DFT results

ordered Zn0.5Hg0.5Te (R3m, no. 160) was studied in PET-OMAD-S+D3(BJ) (machine-learned potential), where its volume per atom equals 30.0 Å³/atom.

ZrSiC2 (R3m) was studied in PBEsol (remark: without LO-TO splitting), where its highest-frequency Γ mode without LO–TO splitting equals 761 cm-1.

Within PBEsol, the (100) surface of orthorhombic MgSiN2 (Pna21) (13.2 Å film) is found to have a surface energy γ of 2.04 J m⁻².

Silicon-site indium (site 3 of 9) in ordered Ge0.1Si0.9 (Cm, no. 8) (1 out of 27) was studied in r2SCAN, where its lattice parameter a equals 6.721 angstrom, its b-axis lattice constant equals 3.882 angstrom, its unit cell dimension c equals 16.04 angstrom, its average nearest-neighbor distance at the 4-coordinate dopant site equals 2.552 angstrom and its relative change in volume per atom equals 1.836 %.

A (0 0 1) slab of platinum (Pt) (film 15.9 angstroms in thickness) was studied in WC+SOC, where its density of states within about 0.2 eV of the Fermi energy equals 1.762 states/eV per atom.

The (010) surface of Zn4S3Se (Cm) (9.8 Å film) was studied in HSE06@PBE, where its ionization energy equals 6.73 eV.

Within PBEsol, nitrogen-site arsenic (site 4 of 6) in In3GaAl2N6 (P3m1, no. 156) (1 out of 18) is found to have a lattice parameter a of 3.366 angstrom, a unit cell dimension c of 16.55 angstrom, an average nearest-neighbor distance at the 4-coordinate dopant site of 2.424 angstrom and a relative change in volume per atom of 3.816 %.

A (0001) film of CrSn2 (about 10 Å thick) was studied in PBE, where its magnetic moment per atom equals 0.98 μB per atom.

an ordered Sc0.5Ga0.25Al0.25N(1 1 0) slab (P4/mmm, no. 123) (film 8.7 angstroms in thickness) was studied in PBEsol, where its surface energy γ equals 1.08 J m⁻².

Aluminum-site zinc (site 1 of 3) in akdalaite (HAl5O8) (1 out of 10) was studied in r2SCAN, where its theoretical largest spacing between adjacent energy levels near the Fermi level equals 5.153 eV and its theoretical HOMO-LUMO gap equals 0.000 eV.

an ordered Mg0.5Zn0.5O(11-20) slab (R-3m, no. 166) (film 6.1 angstroms in thickness) was studied in CHGNet 0.3.0+D3(BJ) (machine-learned potential), where its surface energy γ equals 1.89 J m⁻².

an ε-indium sulfide(0001) slab (film 8.8 angstroms in thickness) was studied in PET-OMAD-S+D3(BJ) (machine-learned potential), where its surface energy γ equals 0.34 J m⁻².

Within PBEsol, the (11-20) surface of In2Ga3As5 (R3m) (8.2 Å film) is found to have a surface energy γ of 0.56 J m⁻².

Within optB88-vdW+U, ordered Hf0.5Ti0.5Ta0.5Nb0.5O4 (Cmm2, no. 35) is found to have a density of states within about 0.4 eV of the Fermi energy of 0.303 states/eV per atom, a spin polarization P close to the Fermi level of 53.22 %, a maximum local spin moment of 0.977 μ_B and a mixing energy relative to HfNb2TiO8 and HfTa2TiO8 in the Cmm2 structure of -2.114 meV/atom.

C substituting for B (next to 2 B) in CoNiB2 (Amm2) (25% C) was studied in PBEsol, where its lattice parameter a equals 2.884 angstrom, its b-axis lattice constant equals 2.997 angstrom, its unit cell dimension c equals 7.079 angstrom, its average nearest-neighbor distance at the 2-coordinate dopant site equals 1.648 angstrom and its relative change in volume per atom equals -0.764 %.

Within PBE, the (110) surface of W6C5 (C2/m) (8.7 Å film) (remark: doubtful: it includes the strain energy of another functional's geometry) is found to have a surface energy γ of 2.20 J m⁻².

Within PBEsol, the (110) surface of BeCo (Pm-3m) (14.5 Å film) is found to have a theoretical E_g of 0.00 eV.

a L12 LaPd3(1 1 1) slab (film 4.8 angstroms in thickness) was studied in PBEsol, where its mean NN distance equals 2.799 angstrom, its slab thickness d between the centres of the outermost atoms equals 2.886 angstrom and its shortest interatomic distance d_min equals 2.743 angstrom.

Within PW91, a (010) film of CoFe (about 10 Å thick ({110} on the underlying cubic axes), with Cu for the outermost Fe) is found to have a density of states within about 0.2 eV of the Fermi energy of 0.967 states/eV per atom, a spin polarization P close to the Fermi level of -62.12 % and a maximum local spin moment of 2.648 μ_B.

Within LAK, an ordered Si0.5Ge0.5O2(0 1 0) slab (Cmmm, no. 65) (film 6.2 angstroms in thickness) is found to have a theoretical E_g of 3.05 eV.

Within PBE, a Nb3Te4(0001) slab (P63/m, no. 176) (film 7.3 angstroms in thickness) is found to have a WF of 4.42 eV.

Within r2SCAN, a neutral P-on-N antisite (next to 1 Al) in InAl2N2P (P3m1) (24-atom cell) is found to have a displacement d_max of the most displaced host atom of 0.515 angstrom.

Within SevenNet-0 (machine-learned potential), an ordered AlP0.5As0.5(0 1 0) slab (Cm, no. 8) (film 9.9 angstroms in thickness) is found to have a surface energy γ of 0.70 J m⁻².

MoSi2-type FeAl2 was studied in PBEsol (remark: doubtful: the gap is so narrow that the bands may be crossed or inverted), where its theoretical smallest direct gap equals 0.448 eV.